Simulation summary

Formula & Space group & Case & Method & Remark & Result \\
\hline
monoclinic Sn2ZnO2Cl2 & C2/m, No. 12 & - & DFT (r2SCAN) & - & directional harmonic mean hole mass ⟨1/mh*⟩⁻¹ 0.849 m_e \\
monoclinic Cu4Al2InBS8 & C2, No. 5 & - & DFT (r2SCAN) & - & directional harmonic mean hole mass ⟨1/mh*⟩⁻¹ 0.936 m_e \\
orthorhombic Zn2Pb2SSe2Te & Amm2, No. 38 & - & MS2 & doubtful & directional harmonic mean hole mass ⟨1/mh*⟩⁻¹ 0.610 m_e \\
trigonal La2Sc3LuO9 & P3m1, No. 156 & - & DFT (r2SCAN) & - & directional harmonic mean hole mass ⟨1/mh*⟩⁻¹ 7.408 m_e \\
trigonal InAl3SbAs3 & P3m1, No. 156 & +1% biaxial strain parallel to (0001) & DFT (r2SCAN) & - & directional harmonic mean hole mass ⟨1/mh*⟩⁻¹ 0.242 m_e; ΔE vs. the undeformed cell 2.273 meV atom⁻¹; average in-plane stress (tensile positive) 1.403 GPa \\
triclinic C18H10Cl2O2Se2 & P-1, No. 2 & - & HSE06+D3(BJ) & doubtful & directional harmonic mean hole mass ⟨1/mh*⟩⁻¹ 5.471 m_e \\
HfGeO4 & Cmmm & - & WC & - & directional harmonic mean hole mass ⟨1/mh*⟩⁻¹ 1.663 m_e \\
β-tetrathiafulvalene (C6H4S4) & - & 3 GPa & rVV10 & - & directional harmonic mean hole mass ⟨1/mh*⟩⁻¹ 1.791 m_e \\
orthorhombic RbPbIBr2 & Cmc21, No. 36 & - & revTPSS & doubtful & directional harmonic mean hole mass ⟨1/mh*⟩⁻¹ 0.855 m_e \\
orthorhombic BrI & Cmcm, No. 63 & - & optPBE-vdW & doubtful: it relaxed to a cell whose proportions differ from the given one's by over 8% & directional harmonic mean hole mass ⟨1/mh*⟩⁻¹ 1.566 m_e \\
tetragonal Li2MgCdP2 & P-4m2, No. 115 & - & PBEsol+D3(BJ) & - & directional harmonic mean hole mass ⟨1/mh*⟩⁻¹ 0.286 m_e \\
trigonal Sr3Mg2Ag2Sb4 & P-3m1, No. 164 & - & DFT (r2SCAN) & - & directional harmonic mean hole mass ⟨1/mh*⟩⁻¹ 0.124 m_e; polycrystalline shear modulus in the Voigt-Reuss-Hill approximation 29.84 GPa; VRH Young's modulus 73.37 GPa; second-order elastic constant C11 100.7 GPa; second-order elastic constant C12 34.36 GPa \\